We ran PET-OMat-S+D3(BJ) (machine-learned potential) on Cd₂HgCl₆ (space group C2/m, No. 12) and found that its lowest optical-branch frequency at the BZ center (negative for an imaginary mode) is 30.14 1/cm.
We ran LDA on FePtNi₂ (space group Pmmm, No. 47) and found that its lowest optical-branch frequency at the BZ center (negative for an imaginary mode) is 121.5 1/cm.
When MgFeF4 (space group Cmmm) is calculated with PET-OMat-S (machine-learned potential), the lowest optical-branch frequency at the BZ center (negative for an imaginary mode) is 64.91 1/cm.
When TiSiC2 (space group P3m1) is calculated with PBE, the lowest optical-branch frequency at the BZ center (negative for an imaginary mode) is 89.85 1/cm.
We ran PET-OMAD-S (machine-learned potential) on In₂Ga₂AlAs₅ (space group R3m, No. 160) and found that its lowest optical-branch frequency at the BZ center (negative for an imaginary mode) is 33.39 1/cm.
When WMoB4 (space group R3m) is calculated with PET-MAD-S 1.6 (machine-learned potential), the lowest optical-branch frequency at the BZ center (negative for an imaginary mode) is 154.6 1/cm.
When NbMoN₂ (space group P6̄m2, No. 187) is calculated with PET-MAD-S 1.6 (machine-learned potential), the lowest optical-branch frequency at the BZ center (negative for an imaginary mode) is 105.6 1/cm.
When As₄P₃Br₃ (space group Cm, No. 8) is calculated with PET-MAD-S 1.6+D3(BJ) (machine-learned potential), the lowest optical-branch frequency at the BZ center (negative for an imaginary mode) is 26.04 1/cm.
When MgPt₂Al (space group P2₁, No. 4) is calculated with PBEsol, the lowest optical-branch frequency at the BZ center (negative for an imaginary mode) is 72.80 1/cm.
When Ga4TeSe3 (space group Cm) is calculated with MACE-MPA-0+D3(BJ) (machine-learned potential), the lowest optical-branch frequency at the BZ center (negative for an imaginary mode) is 20.88 1/cm.
We ran PET-OMAD-S (machine-learned potential) on In₃NPSb (space group P3m1, No. 156) and found that its lowest optical-branch frequency at the BZ center (negative for an imaginary mode) is 33.80 1/cm.
We ran SevenNet-l3i5 (machine-learned potential) on IrCoGeSi (space group P2₁, No. 4) and found that its lowest optical-branch frequency at the BZ center (negative for an imaginary mode) is 89.10 1/cm.
We ran MACE-MPA-0 (machine-learned potential) on Al₂AsSb (space group R3m, No. 160) and found that its lowest optical-branch frequency at the BZ center (negative for an imaginary mode) is 60.50 1/cm.
When GaAlB₂N₄ (space group Cm, No. 8) is calculated with PBEsol, the lowest optical-branch frequency at the BZ center (negative for an imaginary mode) is 188.5 1/cm, the average ε_∞ is 5.154 and the zero-frequency electronic refractive index (directional average) is 2.270.
When L10 PdNi is calculated with MACE-MPA-0 (machine-learned potential), the lowest optical-branch frequency at the BZ center (negative for an imaginary mode) is 166.5 1/cm.
When Co2AgCu2 (space group C2/m) is calculated with EAM (force field), the lowest optical-branch frequency at the BZ center (negative for an imaginary mode) is 124.5 1/cm.